PBE+D3(BJ) run on Ge₂CO₂, two-dimensional crystal, -3% in-plane biaxial strain finished: electron affinity χ = 5.66 eV
HSE06@PBE run on SnGeSSe, sheet (remark: doubtful: the k-points may have missed a band edge, or a crossing of bands) finished: electron affinity χ = 3.47 eV